LDA gives monoclinic ordered Ga0.5Al0.5As0.25P0.5Sb0.25 [Pm] (remark: doubtful: the gap is so narrow that the bands may be inverted) a hole mass (harmonic mean over directions) of 0.175 m_e.